First-principles data

We ran r2SCAN0+SOC on NaCu<sub>3</sub>ZrSe<sub>2</sub>S<sub>2</sub> [Cmm2] and found that its calculated minimum direct energy gap is 3.856 eV and its median energy of optical excitations is 7.725 eV. When ZrMnIrGe [F-43m] is calculated with DFT (PBEsol), the calculated minimum direct energy gap is 0.371 eV.